Calculated properties

According to r2SCAN, SmPdGa in Pnma has an E_f of -0.92 eV per atom.
According to r2SCAN, an isolated He impurity in AlTi3N4 in Pm-3m has a heat of solution of helium on the nitrogen sublattice of 3.46 eV, a solution energy of He on the N site at saturation of 3.46 eV and a ΔV per He-for-N substitution of 3.3 Å³.
According to r2SCAN, NaBa4B3N6 in Im-3m has an E_f of -1.19 eV per atom.
According to HSE06, Na2SnSi3O9 in P6_3/m has a mean atomic volume of 12.7 Å³/atom.